According to PBEsol, Sn substituting for Sb in Zr4Bi2Sb [I-42d] (1 in 4) has a substitutional energy of 0.36 eV.